Computed values

| Compound | Symmetry | Case | Theory | Remark | Net moment [μB per atom] | experiment |
|---|---|---|---|---|---|---|
| BiU2N2 | I4/mmm | +0.8% isotropic strain within the (001) plane | LDA | - | 0.60 | - |
| V3ZrS5Te3 | P3m1 | - | rev-vdW-DF2 | doubtful | 0.03 | - |
| Cs2PuCl6 | P-3m1 | - | r2SCAN | - | 0.44 | - |
| MnB4 | Immm | - | v2-sregTM | - | 0.12 | - |
| Al4NiCo2Ru | P4/mmm | -2.4% isotropic strain within the (100) plane | HSE06 | - | 0.20 | - |
| FeCo3Ni | P21/m | - | r2SCAN | - | 1.81 | - |
| InFe2Si | P4/mmm | at the lattice parameters of Fe2AlSi | WC | - | 0.10 | - |
| Ni4Pd3Pt | I4/mmm | +1.5% isotropic strain within the (001) plane | TM | - | 0.56 | - |
| Al2ZnCo | Cmcm | - | PBEsol | - | 0.06 | - |
| Co2Nb | P6_3/mmc | +0.8% isotropic strain within the (0001) plane | HSE06 | - | 1.41 | - |
| Co2PtPdNi4 | Pmm2 | - | LDA | - | 0.86 | - |
| CrPt6Cu | P4/mmm | P4/mmm order with 67% unlike pairs | BEEF-vdW | doubtful | 0.30 | - |
| MnAu2Ag6 | P-1 | +1% uniaxial strain along [100] | v2-sregTM | - | 0.47 | - |
| Na2Fe2OSe2 | I4/mmm | spins parallel | HSE06 | - | 1.14 | - |
| K3MnCl5 | I4/mcm | - | r2SCAN | - | 0.56 | - |
| Al4Ni2Mn | R-3m | at the lattice parameters of MnPt2Al4 | PBEsol | - | 0.34 | - |
| NiCoFe2Mn | Fmm2 | uniaxial [010] strain of +2%, laterally clamped | r2SCAN | - | 2.12 | - |
| CoNi2In3 | P-3m1 | - | PBEsol | - | 0.10 | - |
| HfMn2TeO8 | Cmmm | - | PBEsol+SOC | - | 0.50 | - |
| KGdSe2 | R-3m | - | r2SCAN | - | 1.75 | - |
| MnNa2TeO6 | R3 | ferromagnetic (0001) sheets with alternating magnetization | TM | - | 0.00 | - |
| Al3Ag3Co2 | P4/mmm | under 2.5 GPa pressure | r²SCAN+rVV10 | - | 0.25 | - |
| Cu3Au-type Pt3Mn | - | spin-parallel state | r²SCAN+SOC | - | 1.14 | Pt3Mn (Cu3Au type, Pm-3m): saturation moment per atom 1.03 μB (77 K) |
| Co8Fe2WNb | P-4m2 | +1.5% isotropic strain within the (100) plane | PBEsol | - | 1.00 | - |
| CoRu7W2 | P3m1 | [1-100], [0001] shear strain component = +2.25% | PBEsol | - | 0.04 | - |
| Co3Ge2 | R-3m | - | r2SCAN | - | 0.33 | - |
| CoRhCaP2 | I-4m2 | -0.75% isotropic strain within the (100) plane | PBEsol | - | 0.10 | - |
| D019 Fe3Ge | - | ↑↑↓↓ | mBEEF | - | 0.00 | Fe3Ge (Ni3Sn type, P63/mmc): saturation moment per atom 1.43 μB |
| CoAlF6 | R-3 | on the lattice of IrAlF6 | r2SCAN | - | 0.50 | - |
| WFeSr2O6 | Fm-3m | ferromagnetic (111) sheets with alternating magnetization | HSE12s | doubtful: the run may have ended in a false, metastable or unconverged electronic or spin state | 0.00 | - |
| CoCuAuAgSn4 | Cm | - | HISS | - | 0.17 | - |
| CuLiNaF6 | P312 | - | PBEsol | - | 0.11 | - |